As measured, Cr2N (P-31m) has a bulk modulus of 275 GPa. According to DFT (PBEsol), β-dichromium nitride has a bulk modulus of 316 GPa.